Relaxed structures from a DFT study of the ligand transfer F* + BCl3 → Cl* + BFCl2, which hands Cl to a top Mg atom (originally bonded to 5 F) on MgF2(110)

They can include metastable forms and reference structures, such as a clean host or a free molecule. Learned potentials proposed many of the starting structures, and made any amorphous part.

A slab (BCl3F96Mg48), relaxed in r2SCAN+rVV10 with the first 40 atoms held:
148
Lattice="13.0206 0 0 6.5103 12.1487 0 0 0 25" pbc="T T F"
F 0.002 -0.001 6
F 6.512 -0.001 6
F 6.512 3.036 6
F 13.023 3.036 6
F 6.512 6.074 6
F 13.022 6.073 6
F 6.512 9.111 6
F 13.022 9.111 6
Mg 6.51 1.518 7.135
Mg 13.02 1.518 7.135
Mg 6.51 4.555 7.135
Mg 13.02 4.555 7.135
Mg 6.51 7.592 7.135
Mg 13.02 7.592 7.135
Mg 6.51 10.629 7.135
Mg 13.02 10.629 7.135
F 2.028 1.517 7.167
F 4.482 1.518 7.162
F 8.538 1.517 7.167
F 10.992 1.518 7.162
F 4.481 4.555 7.162
F 8.538 4.554 7.167
F 10.992 4.554 7.162
F 15.048 4.555 7.167
F 4.481 7.592 7.162
F 8.538 7.591 7.167
F 10.992 7.591 7.162
F 15.048 7.592 7.167
F 8.538 10.629 7.167
F 10.992 10.629 7.162
F 15.048 10.629 7.167
F 17.503 10.629 7.162
Mg 3.255 -0.001 7.346
Mg 9.765 -0.001 7.346
Mg 3.255 3.036 7.346
Mg 9.765 3.036 7.346
Mg 3.255 6.074 7.346
Mg 9.765 6.073 7.346
Mg 9.765 9.11 7.346
Mg 16.275 9.111 7.346
F 0.005 0.001 8.543
F 6.514 0.004 8.547
F 13.022 3.043 8.541
F 6.513 9.109 8.544
F 13.021 9.105 8.538
F 6.512 3.036 8.565
F 6.513 6.069 8.55
F 13.022 6.073 8.553
F 3.252 0.002 9.258
F 9.746 0.009 9.255
F 3.245 3.048 9.265
F 9.756 3.039 9.263
F 9.758 6.069 9.26
F 16.26 6.07 9.273
F 9.765 9.109 9.259
F 16.255 9.093 9.258
Mg 6.505 0.003 10.525
F 1.294 1.514 10.525
Mg 3.252 1.519 10.532
F 5.211 1.523 10.54
Mg 9.763 1.521 10.542
F 11.717 1.512 10.5
Mg 13.013 3.025 10.504
F 5.212 4.55 10.549
Mg 9.76 4.554 10.539
F 11.72 4.556 10.529
Mg 6.501 6.076 10.529
Mg 13.012 6.069 10.53
F 5.207 7.591 10.519
F 7.806 7.594 10.533
Mg 9.759 7.593 10.53
F 11.719 7.583 10.525
Mg 6.5 9.111 10.523
Mg 13.009 9.118 10.498
F 7.807 10.626 10.53
Mg 9.761 10.63 10.534
F 11.714 10.637 10.493
F 14.311 10.63 10.526
Mg 16.274 10.63 10.515
F 18.23 10.633 10.495
Mg 6.506 12.143 10.523
F 7.803 1.528 10.569
Mg 6.502 3.039 10.566
Mg 3.251 4.561 10.571
F 7.804 4.55 10.565
F 14.304 4.557 10.571
F 14.3 7.585 10.574
Mg 16.27 7.581 10.575
F 3.256 3.018 11.811
F 9.795 3.045 11.822
F 9.786 6.079 11.807
F 9.789 9.106 11.811
F 16.299 9.14 11.788
F 9.764 12.144 11.806
F 16.289 12.143 11.794
F 3.264 6.062 11.851
F 12.964 2.997 12.475
F 6.504 6.093 12.503
F 6.494 9.131 12.499
F 12.923 9.14 12.464
F 12.986 12.136 12.502
F 19.505 12.143 12.505
F 6.483 3.037 12.603
F 12.931 6.051 12.578
F 14.971 7.63 13.634
Mg 3.252 3.038 13.73
Mg 9.744 3.035 13.745
Mg 9.719 6.081 13.716
Mg 9.761 9.112 13.729
Mg 16.254 9.109 13.704
Mg 9.747 12.147 13.722
Mg 16.26 12.138 13.708
F 8.516 1.501 13.826
Mg 13.003 4.469 13.826
F 14.988 4.519 13.796
F 8.519 4.561 13.831
Mg 16.237 6.088 13.837
Mg 13.009 7.649 13.798
F 15.024 10.625 13.842
F 2.011 1.52 13.887
F 4.475 1.504 13.89
Mg 6.498 1.465 13.932
F 10.967 1.511 13.913
Mg 12.999 1.484 13.92
F 4.466 4.554 13.878
Mg 6.48 4.619 13.93
F 4.463 7.623 13.855
Mg 6.48 7.63 13.905
F 8.531 7.612 13.863
Mg 6.494 10.629 13.928
F 8.526 10.628 13.874
F 10.979 10.624 13.917
Mg 13.005 10.62 13.904
F 17.485 10.63 13.91
F 10.988 4.593 13.966
F 11.002 7.558 13.953
F 12.959 3.023 15.012
F 6.523 6.139 15.044
F 13.048 9.079 15.004
F 6.519 9.124 15.058
F 6.514 12.138 15.065
F 13.026 12.096 15.056
F 13.243 6.075 15.16
Cl 6.566 3.039 15.717
Cl 15.748 6.422 16.27
B 13.879 5.996 16.56
F 13.796 4.722 16.936
Cl 13.083 7.209 17.602

A slab (BCl3F96Mg48), relaxed in r2SCAN+rVV10 with the first 40 atoms held:
148
Lattice="13.0206 0 0 6.5103 12.1487 0 0 0 25" pbc="T T F"
F 0.002 -0.001 6
F 6.512 -0.001 6
F 6.512 3.036 6
F 13.023 3.036 6
F 6.512 6.074 6
F 13.022 6.073 6
F 6.512 9.111 6
F 13.022 9.111 6
Mg 6.51 1.518 7.135
Mg 13.02 1.518 7.135
Mg 6.51 4.555 7.135
Mg 13.02 4.555 7.135
Mg 6.51 7.592 7.135
Mg 13.02 7.592 7.135
Mg 6.51 10.629 7.135
Mg 13.02 10.629 7.135
F 2.028 1.517 7.167
F 4.482 1.518 7.162
F 8.538 1.517 7.167
F 10.992 1.518 7.162
F 4.481 4.555 7.162
F 8.538 4.554 7.167
F 10.992 4.554 7.162
F 15.048 4.555 7.167
F 4.481 7.592 7.162
F 8.538 7.591 7.167
F 10.992 7.591 7.162
F 15.048 7.592 7.167
F 8.538 10.629 7.167
F 10.992 10.629 7.162
F 15.048 10.629 7.167
F 17.503 10.629 7.162
Mg 3.255 -0.001 7.346
Mg 9.765 -0.001 7.346
Mg 3.255 3.036 7.346
Mg 9.765 3.036 7.346
Mg 3.255 6.074 7.346
Mg 9.765 6.073 7.346
Mg 9.765 9.11 7.346
Mg 16.275 9.111 7.346
F 13.018 -0.001 8.546
F 13.019 3.036 8.548
F 6.509 6.068 8.548
F 13.019 6.073 8.549
F 6.509 9.11 8.545
F 13.019 9.112 8.547
F 6.508 0.004 8.552
F 6.509 3.037 8.565
F 3.266 0.006 9.256
F 9.758 0.003 9.258
F 3.265 3.044 9.266
F 9.757 3.036 9.26
F 3.266 6.064 9.266
F 9.758 6.069 9.258
F 9.768 9.109 9.254
F 16.276 9.107 9.257
Mg -0.001 0.001 10.527
F 1.296 1.517 10.528
Mg 3.254 1.523 10.541
Mg 9.765 1.518 10.534
F 11.719 1.517 10.524
Mg 13.02 3.036 10.529
Mg 9.766 4.553 10.535
F 11.72 4.554 10.525
F 14.317 4.554 10.539
Mg 6.51 6.079 10.519
Mg 13.02 6.072 10.532
F 5.215 7.598 10.527
F 7.811 7.597 10.52
Mg 9.767 7.591 10.528
F 11.721 7.591 10.524
F 14.319 7.589 10.527
Mg 16.276 7.587 10.538
Mg 6.511 9.116 10.523
Mg 13.022 9.106 10.529
F 7.81 10.632 10.519
Mg 9.767 10.628 10.521
F 11.724 10.625 10.53
F 14.319 10.627 10.527
Mg 16.275 10.629 10.526
F 18.231 10.632 10.522
Mg 13.021 12.143 10.53
F 5.218 1.521 10.564
F 7.806 1.521 10.557
Mg 6.51 3.035 10.562
F 5.219 4.55 10.571
F 7.806 4.55 10.557
Mg 3.255 4.556 10.57
F 3.247 3.022 11.823
F 9.77 3.034 11.811
F 9.772 6.076 11.804
F 16.274 6.092 11.826
F 9.768 9.11 11.799
F 16.274 9.118 11.798
F 9.763 12.135 11.791
F 16.276 12.147 11.806
F 13.007 -0.001 12.51
F 12.993 3.031 12.508
F 6.533 6.108 12.493
F 12.998 6.075 12.514
F 6.518 9.136 12.504
F 13.024 9.095 12.513
F 13.032 12.125 12.512
F 6.538 3.026 12.609
Mg 9.761 3.037 13.724
Mg 9.771 6.079 13.716
Mg 9.775 9.111 13.71
Mg 16.28 9.111 13.706
Mg 9.765 12.139 13.698
Mg 16.27 12.145 13.718
F 4.493 1.493 13.849
Mg 3.248 3.033 13.761
F 4.512 4.548 13.782
F 15.038 4.563 13.823
Mg 3.265 6.07 13.766
F 2.018 1.491 13.856
Mg 6.501 1.454 13.927
F 8.524 1.514 13.896
F 10.982 1.516 13.91
Mg 13.016 1.519 13.914
Mg 6.514 4.63 13.883
F 8.531 4.563 13.866
F 10.987 4.554 13.917
Mg 13.026 4.55 13.919
F 4.498 7.612 13.866
Mg 6.518 7.639 13.899
F 8.545 7.603 13.882
F 10.998 7.59 13.907
Mg 13.03 7.574 13.935
F 15.055 7.6 13.908
Mg 6.512 10.647 13.929
F 8.541 10.625 13.896
F 10.998 10.623 13.885
Mg 13.023 10.592 13.921
F 15.049 10.622 13.894
F 17.503 10.634 13.901
F 6.534 6.132 15.034
F 13.026 0.013 15.067
F 13.032 3.031 15.057
F 13.036 6.057 15.07
F 6.511 9.132 15.064
F 13.017 9.089 15.071
F 13.022 12.095 15.064
Cl 6.464 3.079 15.733
Cl 2.959 2.955 16.437
Cl 3.769 5.906 16.508
B 3.907 4.268 17.131
F 4.553 4.073 18.238

A slab (ClF95Mg48), relaxed in r2SCAN+rVV10 with the first 40 atoms held:
144
Lattice="13.0206 0 0 6.5103 12.1487 0 0 0 25" pbc="T T F"
F 0.002 -0.001 6
F 6.512 -0.001 6
F 6.512 3.036 6
F 13.023 3.036 6
F 6.512 6.074 6
F 13.022 6.073 6
F 6.512 9.111 6
F 13.022 9.111 6
Mg 6.51 1.518 7.135
Mg 13.02 1.518 7.135
Mg 6.51 4.555 7.135
Mg 13.02 4.555 7.135
Mg 6.51 7.592 7.135
Mg 13.02 7.592 7.135
Mg 6.51 10.629 7.135
Mg 13.02 10.629 7.135
F 2.028 1.517 7.167
F 4.482 1.518 7.162
F 8.538 1.517 7.167
F 10.992 1.518 7.162
F 4.481 4.555 7.162
F 8.538 4.554 7.167
F 10.992 4.554 7.162
F 15.048 4.555 7.167
F 4.481 7.592 7.162
F 8.538 7.591 7.167
F 10.992 7.591 7.162
F 15.048 7.592 7.167
F 8.538 10.629 7.167
F 10.992 10.629 7.162
F 15.048 10.629 7.167
F 17.503 10.629 7.162
Mg 3.255 -0.001 7.346
Mg 9.765 -0.001 7.346
Mg 3.255 3.036 7.346
Mg 9.765 3.036 7.346
Mg 3.255 6.074 7.346
Mg 9.765 6.073 7.346
Mg 9.765 9.11 7.346
Mg 16.275 9.111 7.346
F -0.001 0 8.548
F 13.019 3.036 8.549
F 13.019 6.073 8.549
F 6.509 9.11 8.547
F 13.019 9.111 8.547
F 6.508 0.004 8.551
F 6.508 3.036 8.566
F 6.508 6.069 8.551
F 3.262 0.003 9.259
F 9.757 0.003 9.259
F 3.263 3.036 9.261
F 9.756 3.036 9.261
F 3.262 6.069 9.259
F 9.756 6.069 9.259
F 9.764 9.111 9.256
F 16.275 9.11 9.256
Mg 13.019 0.002 10.531
F 1.298 1.519 10.529
Mg 3.254 1.519 10.538
Mg 9.764 1.519 10.538
F 11.72 1.519 10.528
Mg 13.019 3.036 10.533
Mg 3.253 4.553 10.538
Mg 9.764 4.554 10.539
F 11.72 4.553 10.529
F 14.318 4.553 10.53
Mg 6.508 6.077 10.53
Mg 13.019 6.071 10.532
F 5.21 7.595 10.527
F 7.807 7.595 10.528
Mg 9.764 7.592 10.53
F 11.72 7.589 10.524
F 14.318 7.589 10.526
Mg 16.274 7.592 10.53
Mg 6.509 9.115 10.526
Mg 13.019 9.107 10.526
F 7.808 10.632 10.525
Mg 9.764 10.629 10.53
F 11.721 10.626 10.527
F 14.318 10.626 10.528
Mg 16.275 10.629 10.53
F 18.231 10.632 10.524
Mg 13.019 12.144 10.53
F 5.214 1.522 10.56
F 7.804 1.522 10.561
Mg 6.509 3.036 10.567
F 5.214 4.55 10.56
F 7.804 4.551 10.561
F 3.248 3.036 11.813
F 9.771 3.036 11.812
F 9.772 6.077 11.803
F 16.267 6.077 11.804
F 9.764 9.111 11.801
F 16.275 9.111 11.801
F 9.758 12.145 11.804
F 16.284 12.144 11.803
F 13.015 0.008 12.515
F 13.017 3.036 12.517
F 6.505 6.096 12.507
F 13.016 6.064 12.515
F 6.506 9.13 12.506
F 13.017 9.092 12.507
F 13.014 12.125 12.507
F 6.505 3.036 12.608
Mg 3.265 3.036 13.73
Mg 9.747 3.036 13.73
Mg 9.765 6.078 13.716
Mg 16.272 6.078 13.717
Mg 9.763 9.111 13.714
Mg 16.274 9.11 13.715
Mg 9.762 12.143 13.717
Mg 16.276 12.143 13.716
F 2.033 1.519 13.908
F 4.489 1.504 13.868
Mg 6.508 1.451 13.93
F 8.525 1.501 13.855
F 10.981 1.521 13.912
Mg 13.017 1.523 13.935
Mg 13.017 4.548 13.936
F 4.49 4.568 13.867
Mg 6.508 4.621 13.93
F 8.525 4.571 13.855
F 10.981 4.552 13.913
F 15.053 4.553 13.909
F 4.479 7.6 13.886
Mg 6.508 7.632 13.912
F 8.536 7.6 13.881
F 10.991 7.591 13.898
Mg 13.018 7.575 13.929
F 15.045 7.591 13.894
Mg 6.508 10.646 13.929
F 8.535 10.63 13.895
F 10.99 10.621 13.886
Mg 13.018 10.589 13.913
F 15.046 10.621 13.881
F 17.502 10.63 13.899
F 13.019 0.008 15.068
F 13.019 3.036 15.072
F 6.51 6.137 15.055
F 13.019 6.064 15.068
F 6.509 9.133 15.062
F 13.019 9.088 15.062
F 13.02 12.083 15.056
Cl 6.523 3.036 15.721
